First-principles data

fluorinated MgO(111), with 13.1 bridging F per nm², after replacing 3.3 O per nm² by 2 F each, 0.92 nm² cell by r2SCAN+rVV10 (remark: a rebuilt layer, which a real surface needn't reach; from a provisional projection) → mean ICOHP of the intact back bonds to F before the modification (lifted surface Mg bonded to 2 F of the added atoms) -1.32 eV, mean ICOHP of the intact back bonds to F after the modification (lifted surface Mg bonded to 2 F of the added atoms) -1.16 eV
fluorinated α-Al2O3 (0001) slab, 15.3 bridging F per nm², 1.5 O per nm² replaced by 2 F each, simulation cell with a 1.37 nm² cross-section parallel to the surface by r2SCAN+rVV10 (remark: a rebuilt layer, which a real surface needn't reach; from a provisional projection) → mean ICOHP of the intact back bonds to F before the modification (lifted surface Al bonded to 2 F of the added atoms) -4.84 eV, mean ICOHP of the intact back bonds to F after the modification (lifted surface Al bonded to 2 F of the added atoms) -4.33 eV